First-principles data

Formula, Symmetry, System, Method, Longest Mn–neighbour distance in the first coordination sphere [angstrom], ⟨ε⊥⟩ [%]
FeMnNiPd, Pmmm, -2% [010] uniaxial strain, DFT (PBE), 2.669, 0.744